Calculated properties

- orthorhombic Hg3SSe2 in Cmc2_1: SOGGA compression modulus 56 GPa
- triclinic SrCuO4 in P-1: MACE-MPA-0 (machine-learned potential) (remark: doubtful: it relaxed to a cell whose proportions differ from the given one's by over 8%) compression modulus 61 GPa
- CaSnO3 in Cmcm: HSE06 hybrid DFT compression modulus 147 GPa [measured: CaSnO3 (GdFeO3-type perovskite, Pnma): bulk modulus = 163 GPa (isothermal, from high-pressure compression)]
- Sr3Ca4 in I4/mmm: PET-MAD-S 1.6 (machine-learned potential) (remark: doubtful: it relaxed to a cell whose proportions differ from the given one's by over 8%) compression modulus 15 GPa